Relaxed structures from a DFT study of Bi on Al's site in Al8SbAs7 (F-43m)

They can include metastable forms and reference structures, such as a clean host or a free molecule. Learned potentials proposed many of the starting structures, and made any amorphous part.

A periodic cell (Al31As28BiSb4, charge +2), relaxed in r2SCAN with forces of up to 0.11 eV/Å left:
64
Lattice="0 11.485 0 -11.485 0 0 0 0 11.485" pbc="T T T"
As -5.736 0.004 0
As -2.875 2.873 0.013
As -11.482 5.75 0
As -8.613 8.611 0.013
Al -4.312 1.429 1.427
Bi -10.005 1.48 1.374
Al -1.476 4.357 1.401
Al -10.058 7.175 1.427
Al -7.129 10.01 1.401
Al -4.253 7.233 1.5
Al -7.161 4.326 1.57
Al -1.577 9.911 1.61
As -2.91 0.003 2.894
As -5.715 2.867 2.878
As -2.888 5.739 2.877
As -8.62 5.772 2.879
As -11.484 8.577 2.893
As -5.747 8.598 2.877
As -0.116 2.957 2.985
As -8.529 11.369 2.984
Al -7.208 1.535 4.283
Al -9.949 4.278 4.282
Al -4.311 4.316 4.324
Al -7.17 7.177 4.324
Al -1.52 7.221 4.267
Al -4.264 9.965 4.267
Al -1.486 1.373 4.365
Al -10.113 10.001 4.365
As -2.87 2.883 5.744
Sb -0.023 5.722 5.741
As -5.737 5.75 5.74
As -8.603 8.617 5.744
Sb -5.762 11.462 5.742
As -8.61 2.875 5.764
As -2.875 8.609 5.759
As -0.009 11.477 5.767
Al -10.056 1.431 7.172
Al -4.252 1.479 7.21
Al -7.162 4.324 7.164
Al -10.006 7.233 7.21
Al -4.314 7.173 7.178
Al -1.446 10.04 7.184
Al -1.501 4.243 7.258
Al -7.243 9.987 7.258
As -8.621 0.022 8.618
As -11.466 2.867 8.618
As -5.716 2.89 8.579
As -8.595 5.77 8.578
As -2.867 5.758 8.612
As -5.73 8.619 8.612
As -0.009 8.598 8.6
As -2.888 11.476 8.6
Al -1.55 1.539 9.941
Al -9.946 9.936 9.94
Al -7.103 1.407 9.989
Al -4.226 4.245 9.975
Al -10.079 4.384 9.988
Al -1.43 7.169 10.047
Al -7.24 7.259 9.975
Al -4.317 10.056 10.047
As -8.412 3.076 11.332
Sb -0.221 11.266 11.343
Sb -5.728 5.757 11.438
As -2.879 8.607 11.463

A periodic cell (Al31As28BiSb4), relaxed in r2SCAN:
64
Lattice="0 11.485 0 -11.485 0 0 0 0 11.485" pbc="T T T"
Sb -5.714 5.771 0.008
As -2.86 8.625 0.002
Al -4.328 1.414 1.426
Al -1.544 4.377 1.398
Al -10.071 7.157 1.427
Al -7.108 9.941 1.398
Al -7.216 4.269 1.483
Al -4.231 7.256 1.516
Al -1.509 9.977 1.542
Bi -9.894 1.597 1.662
As -5.762 2.845 2.863
As -8.64 5.722 2.863
As -2.919 5.754 2.89
As -5.732 8.568 2.891
As -0.003 8.585 2.883
As -2.9 11.483 2.884
As -8.362 11.169 3.046
As -0.322 3.131 3.053
Al -7.193 1.432 4.277
Al -10.052 4.293 4.279
Al -4.338 4.289 4.311
Al -7.197 7.147 4.311
Al -1.513 7.218 4.26
Al -4.266 9.972 4.262
Al -1.512 1.435 4.353
Al -10.051 9.973 4.352
As -8.642 2.843 5.687
As -5.759 5.727 5.74
As -0.006 11.479 5.71
As -2.928 2.857 5.775
Sb -0.018 5.776 5.806
As -8.627 8.558 5.775
As -2.875 8.608 5.755
Sb -5.712 11.466 5.805
Al -10.065 1.42 7.148
Al -7.205 4.28 7.137
Al -1.53 4.238 7.237
Al -4.322 7.162 7.172
Al -7.246 9.954 7.239
Al -1.429 10.056 7.168
Al -4.239 1.48 7.295
Al -10.006 7.251 7.295
As -5.759 2.871 8.588
As -0.003 2.864 8.588
As -8.615 5.727 8.586
As -2.885 5.749 8.622
As -5.736 8.598 8.622
As -0.015 8.646 8.644
As -8.621 11.482 8.589
As -2.842 11.47 8.641
Al -7.143 1.393 9.997
Al -1.494 1.523 9.994
Al -4.28 4.245 9.977
Al -10.091 4.343 9.996
Al -7.241 7.204 9.976
Al -9.961 9.992 9.998
Al -1.444 7.182 10.055
Al -4.304 10.041 10.055
As -8.446 3.039 11.246
As -2.908 2.867 11.475
As -0.024 5.738 11.475
As -8.617 8.576 11.475
Sb -0.042 11.445 11.462
As -5.747 11.461 11.475

A periodic cell (Al31As28BiSb4, charge -2), relaxed in r2SCAN with forces of up to 0.19 eV/Å left:
64
Lattice="0 11.485 0 -11.485 0 0 0 0 11.485" pbc="T T T"
Sb -11.393 0.093 0.036
As -2.851 8.634 0.002
Sb -5.763 5.722 0.061
Al -4.291 1.434 1.428
Al -1.536 4.371 1.396
Al -10.051 7.194 1.428
Al -7.115 9.95 1.396
Al -1.44 10.046 1.441
Al -4.239 7.246 1.489
Al -7.301 4.184 1.568
Bi -9.601 1.881 1.96
As -5.69 2.857 2.88
As -8.629 5.796 2.88
As -2.906 5.779 2.873
As -5.706 8.579 2.872
As -0.006 8.617 2.857
As -2.868 11.48 2.857
As -0.352 3.161 3.076
As -8.323 11.131 3.078
Al -7.239 1.502 4.223
Al -9.983 4.246 4.222
Al -1.485 7.23 4.246
Al -4.255 10 4.245
Al -1.516 1.449 4.34
Al -4.293 4.297 4.309
Al -7.189 7.192 4.309
Al -10.037 9.969 4.341
As -11.474 0.011 5.707
As -8.61 2.876 5.744
As -5.751 5.734 5.734
As -2.87 8.616 5.741
Sb -5.726 0.021 5.761
As -2.911 2.874 5.791
Sb -11.465 5.759 5.761
As -8.612 8.574 5.792
Al -10.043 1.443 7.174
Al -7.189 4.297 7.186
Al -1.506 4.258 7.235
Al -4.316 7.17 7.167
Al -7.227 9.98 7.235
Al -1.425 10.061 7.16
Al -4.239 1.478 7.274
Al -10.007 7.247 7.275
As -5.728 2.873 8.595
As -0.019 2.867 8.592
As -8.613 5.757 8.595
As -2.886 5.755 8.621
As -5.73 8.599 8.621
As -0.014 8.629 8.614
As -8.619 11.466 8.592
As -2.857 11.472 8.614
Al -7.158 1.402 9.978
Al -1.463 1.451 10.003
Al -10.084 4.328 9.979
Al -4.281 4.256 9.998
Al -7.23 7.204 9.998
Al -1.443 7.192 10.047
Al -10.034 10.022 10.003
Al -4.294 10.043 10.047
As -8.437 3.049 11.197
As -2.879 2.866 11.449
As -8.62 8.606 11.449
As -0.011 5.748 11.469
As -5.738 11.475 11.469

A periodic cell (Al31As28BiSb4, charge -1, atomic moments summing to 0.3 μB), relaxed in r2SCAN:
64
Lattice="0 11.485 0 -11.485 0 0 0 0 11.485" pbc="T T T"
Sb -11.474 0.012 0.006
Sb -5.746 5.74 0.017
As -2.865 8.621 0.001
Al -4.324 1.418 1.422
Al -1.556 4.37 1.402
Al -10.068 7.163 1.422
Al -7.115 9.931 1.401
Al -7.266 4.221 1.49
Al -4.247 7.239 1.495
Al -1.489 9.997 1.499
Bi -9.781 1.705 1.791
As -5.756 2.839 2.859
As -8.647 5.731 2.859
As -2.927 5.763 2.88
As -5.723 8.559 2.879
As -0.012 8.587 2.867
As -2.898 11.474 2.866
As -0.361 3.12 3.051
As -8.366 11.125 3.051
Al -7.237 1.44 4.239
Al -10.046 4.249 4.238
Al -1.535 1.431 4.347
Al -4.334 4.28 4.299
Al -7.206 7.152 4.298
Al -1.512 7.217 4.253
Al -10.055 9.952 4.348
Al -4.269 9.974 4.252
As -8.641 2.845 5.699
As -5.767 5.719 5.731
As -2.879 8.607 5.749
As -0.007 11.48 5.706
As -2.934 2.86 5.778
Sb -0.008 5.754 5.771
As -8.627 8.552 5.778
Sb -5.732 11.478 5.772
Al -10.062 1.423 7.159
Al -1.529 4.242 7.23
Al -7.21 4.275 7.154
Al -4.329 7.158 7.165
Al -7.245 9.957 7.229
Al -1.434 10.051 7.166
Al -4.248 1.467 7.274
Al -10.019 7.238 7.273
As -5.745 2.864 8.58
As -0.018 2.861 8.586
As -8.622 5.74 8.58
As -2.891 5.748 8.615
As -5.739 8.595 8.615
As -0.018 8.63 8.626
As -8.625 11.467 8.587
As -2.856 11.468 8.625
Al -7.153 1.397 9.975
Al -1.491 1.493 9.995
Al -4.284 4.244 9.976
Al -10.09 4.333 9.975
Al -7.242 7.202 9.976
Al -1.451 7.182 10.048
Al -9.993 9.995 9.996
Al -4.305 10.035 10.047
As -8.465 3.022 11.21
As -2.903 2.864 11.462
As -0.027 5.732 11.467
As -8.621 8.583 11.462
As -5.754 11.459 11.467

A periodic cell (Al31As28BiSb4, charge +1, atomic moments summing to 0.5 μB), relaxed in r2SCAN:
64
Lattice="0 11.485 0 -11.485 0 0 0 0 11.485" pbc="T T T"
As -2.885 2.873 -0.001
As -8.609 8.597 0
Al -4.313 1.424 1.425
Al -1.5 4.365 1.401
Al -10.058 7.168 1.423
Al -7.112 9.976 1.402
Bi -9.945 1.529 1.503
Al -7.19 4.291 1.519
Al -4.237 7.237 1.503
Al -1.535 9.947 1.56
As -2.895 0.001 2.882
As -5.736 2.857 2.867
As -8.624 5.746 2.865
As -2.895 5.743 2.881
As -11.481 8.586 2.881
As -5.732 8.579 2.881
As -0.205 3.037 3.02
As -8.436 11.267 3.028
Al -7.192 1.49 4.284
Al -9.989 4.285 4.279
Al -4.322 4.302 4.311
Al -7.176 7.156 4.312
Al -1.512 7.226 4.256
Al -4.254 9.967 4.256
Al -1.493 1.399 4.359
Al -10.082 9.984 4.362
As -8.621 2.859 5.728
As -5.742 5.736 5.739
As -0.003 11.477 5.741
As -2.897 2.871 5.752
Sb -0.017 5.751 5.764
As -8.608 8.581 5.752
As -2.871 8.608 5.755
Sb -5.729 11.46 5.767
Al -10.055 1.427 7.16
Al -4.238 1.476 7.245
Al -1.512 4.241 7.24
Al -7.177 4.301 7.152
Al -10 7.236 7.245
Al -4.314 7.168 7.174
Al -7.24 9.968 7.242
Al -1.433 10.045 7.175
As -8.614 0.006 8.595
As -11.477 2.868 8.595
As -5.731 2.877 8.578
As -8.6 5.747 8.582
As -2.87 5.752 8.613
As -5.729 8.61 8.615
As -0.006 8.613 8.613
As -2.864 11.47 8.616
Al -7.118 1.398 9.985
Al -1.524 1.534 9.957
Al -4.248 4.244 9.971
Al -10.085 4.363 9.986
Al -7.236 7.232 9.975
Al -1.434 7.177 10.049
Al -9.948 9.957 9.956
Al -4.306 10.047 10.052
As -8.422 3.059 11.269
Sb -0.125 11.355 11.374
As -0.006 5.744 11.477
Sb -5.718 5.761 11.466
As -2.87 8.61 11.477
As -5.738 11.477 11.479

A periodic cell (Al31As28BiSb4, charge +2), relaxed in r2SCAN:
64
Lattice="0 11.485 0 -11.485 0 0 0 0 11.485" pbc="T T T"
As -5.748 0.009 0.009
As -2.852 2.867 0.005
As -11.476 5.735 0.008
Sb -5.748 5.735 0.027
As -8.616 8.632 0.005
Al -4.32 1.446 1.423
Al -1.424 4.307 1.43
Al -10.039 7.164 1.422
Al -7.177 10.061 1.431
Al -9.984 1.501 1.5
Al -7.253 4.23 1.501
Al -4.243 7.242 1.486
Al -1.484 9.998 1.476
As -2.838 0.04 2.833
As -2.877 5.734 2.849
As -11.444 8.644 2.834
As -5.75 8.609 2.849
As -8.606 0 2.863
As -5.746 2.862 2.866
As 0.001 2.88 2.862
As -8.622 5.738 2.865
Al -7.235 1.484 4.243
Al -10 4.25 4.243
Al -1.424 7.192 4.156
Al -4.291 10.061 4.155
Al -1.417 1.448 4.297
Al -4.275 4.263 4.261
Al -7.221 7.208 4.26
Al -10.037 10.067 4.298
As -2.674 8.809 5.547
As -5.868 5.615 5.642
As -11.451 0.033 5.716
Sb -5.732 0.001 5.746
As -8.613 2.871 5.728
As -2.871 2.859 5.726
Sb -11.481 5.753 5.747
As -8.624 8.612 5.725
Bi -4.258 7.225 7.142
Al -10.041 1.444 7.182
Al -4.241 1.497 7.233
Al -1.451 4.192 7.196
Al -7.228 4.255 7.236
Al -9.987 7.244 7.234
Al -7.292 10.033 7.197
Al -1.353 10.131 7.217
As -8.627 0.01 8.623
As -2.872 0 8.608
As -5.762 2.835 8.613
As -11.475 2.857 8.623
As -8.65 5.721 8.613
As -11.482 8.614 8.608
As -2.76 5.606 8.755
As -5.878 8.722 8.755
Al -1.491 1.487 9.991
Al -4.321 4.18 10.041
Al -7.304 7.161 10.04
Al -9.996 9.994 9.99
Al -7.192 1.418 10.067
Al -10.065 4.291 10.067
Al -1.38 7.215 10.102
Al -4.271 10.103 10.103
Sb -11.472 0.011 11.484
As -8.616 2.867 11.478
As -2.868 8.616 11.48

A periodic cell (Al31As28BiSb4), relaxed in r2SCAN:
64
Lattice="0 11.485 0 -11.485 0 0 0 0 11.485" pbc="T T T"
As -5.747 0.039 0.015
As -2.866 2.836 0.039
As -11.446 5.738 0.016
As -8.646 8.618 0.037
Al -4.314 1.416 1.447
Al -1.418 4.305 1.416
Al -10.067 7.17 1.447
Al -7.178 10.066 1.416
Al -9.972 1.511 1.478
Al -7.215 4.27 1.461
Al -4.234 7.251 1.467
Al -1.486 9.998 1.487
As -5.74 2.86 2.827
As -8.625 5.744 2.828
As -2.86 5.742 2.838
As -5.743 8.623 2.839
As -8.61 0.004 2.859
As -2.858 0.011 2.861
As -11.48 2.873 2.86
As -11.472 8.627 2.86
Al -7.238 1.51 4.227
Al -9.975 4.246 4.228
Al -4.293 4.267 4.226
Al -7.218 7.191 4.226
Al -1.468 7.224 4.209
Al -4.26 10.015 4.21
Al -1.422 1.434 4.297
Al -10.051 10.063 4.296
As -5.919 5.566 5.479
As -2.76 8.724 5.638
As -11.479 0.006 5.727
Sb -5.731 0.027 5.724
As -8.642 2.842 5.739
As -2.852 2.89 5.714
Sb -11.458 5.753 5.724
As -8.596 8.632 5.713
Al -7.205 4.279 7.138
Al -10.064 1.417 7.172
Al -4.23 1.517 7.218
Al -1.401 4.191 7.213
Bi -4.375 7.107 7.249
Al -9.968 7.254 7.219
Al -7.293 10.081 7.21
Al -1.4 10.084 7.188
As -2.857 0.023 8.604
As -8.632 0.051 8.619
As -11.43 2.851 8.618
As -5.727 2.897 8.59
As -8.586 5.757 8.589
As -11.462 8.627 8.606
As -2.596 5.565 8.79
As -5.914 8.886 8.785
Al -7.155 1.457 10.036
Al -1.48 1.512 9.991
Al -4.21 4.208 10.017
Al -10.029 4.331 10.036
Al -7.274 7.275 10.015
Al -9.972 10.004 9.991
Al -1.346 7.193 10.097
Al -4.291 10.14 10.097
Sb -5.718 5.766 11.437
Sb -11.474 0.009 11.481
As -8.595 2.89 11.459
As -2.854 8.631 11.453

A periodic cell (Al31As28BiSb4, charge +1, atomic moments summing to 0.5 μB), relaxed in r2SCAN:
64
Lattice="0 11.485 0 -11.485 0 0 0 0 11.485" pbc="T T T"
Sb -11.475 0.007 -0.001
As -5.752 0.019 0.015
As -2.86 2.853 0.019
As -11.465 5.732 0.015
Sb -5.741 5.74 0.002
As -8.63 8.623 0.019
Al -4.318 1.436 1.429
Al -1.427 4.305 1.429
Al -10.049 7.166 1.429
Al -7.18 10.057 1.429
Al -9.984 1.5 1.498
Al -7.244 4.24 1.491
Al -4.244 7.241 1.484
Al -1.488 9.995 1.482
As -2.85 0.033 2.84
As -11.451 8.633 2.84
As -5.746 2.856 2.853
As -0.002 2.875 2.865
As -8.629 5.738 2.853
As -2.872 5.736 2.852
As -5.749 8.612 2.852
As -8.609 11.482 2.866
Al -7.238 1.489 4.243
Al -9.995 4.246 4.243
Al -1.435 7.209 4.175
Al -4.275 10.049 4.174
Al -1.424 1.441 4.301
Al -4.289 4.261 4.252
Al -7.223 7.195 4.252
Al -10.043 10.06 4.301
As -5.892 5.592 5.578
As -2.686 8.798 5.561
As -11.46 0.024 5.722
Sb -5.736 0.003 5.743
As -8.628 2.857 5.736
As -2.87 2.867 5.728
Sb -11.482 5.747 5.744
As -8.617 8.614 5.728
Al -10.051 1.433 7.177
Al -4.242 1.497 7.233
Al -1.439 4.187 7.212
Al -7.221 4.263 7.197
Al -9.987 7.242 7.233
Bi -4.29 7.194 7.168
Al -7.297 10.044 7.212
Al -1.37 10.114 7.201
As -8.633 0.026 8.623
As -2.868 0.002 8.611
As -11.458 2.851 8.623
As -5.752 2.857 8.607
As -8.626 5.732 8.607
As -11.481 8.616 8.611
As -2.699 5.587 8.773
As -5.897 8.784 8.773
Al -1.489 1.492 9.993
Al -4.278 4.19 10.032
Al -7.292 7.205 10.033
Al -9.99 9.994 9.992
Al -7.182 1.432 10.058
Al -10.053 4.303 10.058
Al -1.372 7.198 10.104
Al -4.287 10.112 10.104
As -8.614 2.871 11.476
As -2.867 8.617 11.473

A periodic cell (Al31As28BiSb4, charge -2), relaxed in r2SCAN with forces of up to 0.10 eV/Å left:
64
Lattice="0 11.485 0 -11.485 0 0 0 0 11.485" pbc="T T T"
As -5.738 0.015 0.007
As -11.471 5.748 0.005
As -2.883 2.808 0.054
As -8.674 8.601 0.053
Al -7.229 4.256 1.437
Al -1.438 4.295 1.409
Al -7.191 10.046 1.41
Al -4.34 1.417 1.455
Al -10.004 1.48 1.459
Al -10.067 7.144 1.454
Al -4.245 7.239 1.477
Al -1.517 9.967 1.49
As -2.883 0.006 2.841
As -5.76 2.867 2.833
As -8.617 5.725 2.833
As -2.888 5.706 2.837
As -11.477 8.601 2.841
As -5.779 8.597 2.837
As -0.009 2.854 2.85
As -8.631 11.476 2.851
Al -7.251 1.498 4.222
Al -9.986 4.233 4.221
Al -1.49 7.204 4.174
Al -4.281 9.993 4.175
Al -1.445 1.403 4.283
Al -4.385 4.319 4.289
Al -7.166 7.099 4.289
Al -10.082 10.04 4.283
As -2.725 8.759 5.528
As -11.482 0.003 5.733
As -2.892 2.849 5.673
As -8.617 2.867 5.732
Sb -0.008 5.727 5.716
As -5.718 5.767 5.707
As -8.636 8.593 5.673
Sb -5.756 11.476 5.716
Al -7.147 4.338 7.09
Al -10.055 1.427 7.155
Al -4.252 1.496 7.215
Al -1.426 4.113 7.17
Al -9.988 7.232 7.215
Al -1.449 10.035 7.173
Al -7.369 10.056 7.171
Bi -3.928 7.544 7.738
As -8.671 0.04 8.598
As -2.887 0.003 8.593
As -11.442 2.81 8.597
As -5.765 2.866 8.578
As -8.619 5.72 8.578
As -11.479 8.599 8.593
As -2.545 5.365 8.83
As -6.109 8.931 8.822
Al -7.177 1.416 10.025
Al -1.519 1.495 9.972
Al -4.235 4.145 10.01
Al -10.071 4.308 10.025
Al -1.441 7.164 10.02
Al -7.338 7.251 10.009
Al -9.988 9.966 9.973
Al -4.324 10.047 10.023
As -8.62 2.865 11.447
Sb -5.725 5.76 11.411
As -2.878 8.607 11.454
Sb -0.022 11.462 11.46

A periodic cell (Al63As56BiSb8, charge +2), relaxed in r2SCAN:
128
Lattice="-11.485 0 11.485 0 11.485 11.485 -11.485 11.485 0" pbc="T T T"
As -2.854 2.85 0.019
Sb -5.738 5.744 0.013
As -8.632 8.629 0.016
Sb -11.482 11.484 0
As -11.465 8.63 2.849
As -2.855 0.015 2.852
As -5.742 2.871 2.87
As -0.007 2.864 2.868
As -2.873 5.733 2.877
As -5.751 8.61 2.878
As -8.619 11.476 2.867
Al -4.32 4.31 4.312
Al -7.176 7.165 4.312
Al -10.039 10.047 4.313
Al -12.923 12.93 4.313
As -14.211 8.755 5.605
Sb -5.74 0.017 5.745
As -8.618 2.871 5.746
As -2.873 2.878 5.736
As -5.745 5.74 5.742
Sb -0.01 5.737 5.737
As -8.608 8.611 5.738
As -2.876 8.609 5.748
As -11.469 11.501 5.724
Sb -5.748 11.475 5.739
As -8.631 14.339 5.731
Sb -11.474 5.747 5.751
Al -7.175 4.311 7.167
Al -9.972 7.238 7.239
Al -4.315 7.17 7.172
Al -7.236 9.987 7.241
Al -12.85 10.121 7.225
Al -10.055 12.915 7.188
Al -15.732 13 7.237
Al -12.983 15.735 7.241
As -8.63 0.014 8.63
As -11.463 2.848 8.633
As -5.75 2.877 8.612
As -8.61 5.736 8.612
As -2.875 5.746 8.611
As -11.477 8.614 8.617
As -5.739 8.61 8.611
As -0.019 8.61 8.611
As -14.354 11.497 8.615
As -8.615 11.488 8.613
As -2.874 11.467 8.613
As -5.754 14.334 8.608
As -11.483 14.356 8.612
As -8.64 17.215 8.607
As -14.21 5.6 8.759
As -17.367 8.761 8.764
Al -10.037 4.311 10.05
Al -7.237 7.24 9.987
Al -9.982 10.002 10.001
Al -4.323 10.05 10.05
Al -18.656 12.929 10.047
Al -12.969 12.99 10.002
Al -15.731 15.735 9.986
Al -12.921 18.648 10.05
Al -12.849 7.222 10.123
Al -15.742 10.12 10.12
Al -7.188 12.905 10.063
Al -10.067 15.783 10.063
As -8.616 2.865 11.477
As -11.468 5.722 11.503
Sb -5.748 5.738 11.473
As -14.355 8.612 11.496
As -8.617 8.611 11.488
As -2.874 8.612 11.466
As -17.245 11.499 11.5
Sb -11.487 11.486 11.491
As -5.748 11.484 11.485
As -14.36 14.356 11.488
As -8.616 14.355 11.48
As -11.489 17.223 11.486
Al -12.92 4.31 12.932
Al -10.055 7.186 12.918
Al -18.657 10.047 12.931
Al -7.191 10.062 12.903
Al -15.782 12.913 12.916
Al -4.326 12.915 12.917
Al -12.912 15.783 12.906
Al -10.053 18.642 12.914
Al -15.738 18.721 12.95
Al -15.734 7.234 13
Al -12.973 9.999 12.994
Al -21.476 12.977 12.977
Al -9.993 12.982 12.981
Al -18.723 15.732 12.962
Al -7.246 15.727 12.982
Al -12.985 21.47 12.958
As -8.628 5.73 14.341
As -5.755 8.609 14.332
As -17.241 14.336 14.337
As -14.365 17.221 14.332
As -11.484 8.61 14.358
As -14.36 11.487 14.361
As -8.618 11.481 14.354
As -11.494 14.356 14.356
As -8.617 17.227 14.357
Al -12.985 7.237 15.736
Al -15.733 9.985 15.736
Al -18.724 12.961 15.731
Al -7.248 12.986 15.725
Al -21.492 15.731 15.731
Al -15.752 15.73 15.728
Al -9.992 15.727 15.728
Al -18.72 18.703 15.734
Al -12.921 18.672 15.662
Al -15.785 21.53 15.665
Al -10.068 10.063 15.782
Al -12.911 12.907 15.785
As -17.36 17.087 17.089
As -8.64 8.607 17.216
As -11.49 11.483 17.223
As -14.366 14.333 17.221
Al -12.922 10.049 18.65
Al -10.054 12.911 18.644
Al -15.738 12.951 18.722
Al -18.723 15.733 18.702
Al -12.921 15.659 18.674
Al -21.504 18.718 18.719
Bi -15.797 18.659 18.67
Al -18.789 21.528 18.668
Al -12.984 12.957 21.471
Al -15.783 15.661 21.533
Al -18.79 18.667 21.53
Al -21.495 21.468 21.468

A periodic cell (Al63As56BiSb8), relaxed in r2SCAN:
128
Lattice="-11.485 0 11.485 0 11.485 11.485 -11.485 11.485 0" pbc="T T T"
Sb -0.004 0.002 0.003
As -2.867 2.845 0.034
As -8.647 8.621 0.038
As -2.865 0.036 2.843
As -11.452 8.619 2.844
As -5.742 2.869 2.874
As -0.006 2.872 2.873
As -8.612 5.743 2.871
As -2.872 5.737 2.871
As -5.747 8.613 2.869
As -8.616 11.483 2.874
Al -4.313 4.31 4.311
Al -7.175 7.173 4.31
Al -10.049 10.054 4.311
Al -12.916 12.923 4.311
As -14.161 8.805 5.552
As -8.614 2.867 5.746
As -2.875 2.87 5.74
As -5.743 5.743 5.744
Sb -0.003 5.741 5.744
As -8.616 8.61 5.74
As -2.87 8.616 5.747
As -11.459 11.512 5.736
Sb -5.745 11.483 5.741
As -8.638 14.335 5.747
Al -7.175 4.308 7.173
Al -9.994 7.231 7.237
Al -4.31 7.176 7.173
Al -7.24 9.99 7.238
Al -12.867 10.101 7.172
Al -10.053 12.917 7.176
Al -15.736 12.975 7.238
Al -12.981 15.731 7.239
As -8.647 0.038 8.625
As -11.456 2.845 8.621
As -5.749 2.869 8.614
As -8.616 5.734 8.614
As -2.872 5.748 8.614
As -11.494 8.611 8.615
As -5.739 8.613 8.614
As -0.003 8.613 8.615
As -14.359 11.472 8.615
As -8.616 11.488 8.616
As -2.871 11.479 8.614
As -5.752 14.348 8.615
As -11.482 14.353 8.616
As -8.619 17.219 8.617
As -14.175 5.557 8.804
As -17.426 8.81 8.82
Al -7.239 7.236 9.991
Al -9.989 9.986 9.99
Al -12.982 12.977 9.989
Al -15.732 15.73 9.99
Al -10.052 4.309 10.057
Al -12.869 7.171 10.103
Al -15.803 10.104 10.109
Al -4.311 10.052 10.055
Al -18.663 12.923 10.059
Al -7.176 12.908 10.056
Al -10.059 15.792 10.056
Al -12.917 18.659 10.054
As -8.616 2.873 11.483
As -11.461 5.735 11.514
Sb -5.747 5.736 11.484
As -14.36 8.611 11.477
As -8.615 8.612 11.492
As -2.874 8.611 11.484
As -17.238 11.514 11.517
Sb -11.486 11.482 11.483
As -5.743 11.482 11.488
As -14.357 14.352 11.49
As -8.614 14.353 11.481
As -11.486 17.226 11.486
Al -12.917 4.308 12.923
Al -10.054 7.175 12.919
Al -18.664 10.056 12.925
Al -7.175 10.051 12.915
Al -15.796 12.918 12.92
Al -4.316 12.918 12.917
Al -12.915 15.79 12.911
Al -10.055 18.655 12.919
Al -15.736 7.233 12.978
Al -12.981 9.987 12.978
Al -21.479 12.98 12.981
Al -9.989 12.976 12.98
Al -18.726 15.73 12.981
Al -7.233 15.734 12.978
Al -15.737 18.715 12.978
Al -12.98 21.476 12.978
As -8.64 5.742 14.336
As -17.228 14.332 14.336
As -11.482 8.614 14.355
As -5.749 8.61 14.357
As -14.355 11.486 14.353
As -8.613 11.475 14.36
As -11.49 14.352 14.357
As -14.355 17.215 14.354
Al -12.979 7.236 15.733
Al -15.733 9.99 15.732
Al -18.725 12.977 15.736
Al -7.232 12.973 15.739
Al -21.481 15.731 15.735
Al -9.989 15.731 15.734
Al -12.929 18.717 15.678
Al -15.732 21.525 15.677
Al -10.057 10.05 15.796
Al -12.916 12.907 15.793
Al -15.794 15.748 15.753
Al -18.707 18.658 15.752
As -17.41 17.042 17.048
As -8.615 8.613 17.225
As -11.484 11.483 17.226
As -14.355 14.348 17.22
Sb -11.495 17.222 17.229
Sb -17.227 22.953 17.234
Al -12.915 10.053 18.66
Al -10.057 12.918 18.658
Al -15.735 12.973 18.721
Al -18.704 15.749 18.665
Al -12.936 15.677 18.721
Al -21.479 18.718 18.722
Bi -15.796 18.667 18.67
Al -18.783 21.527 18.73
Al -12.981 12.977 21.478
Al -15.741 15.675 21.525
Al -18.783 18.72 21.533
Al -21.482 21.479 21.481
Sb -17.227 17.229 22.96
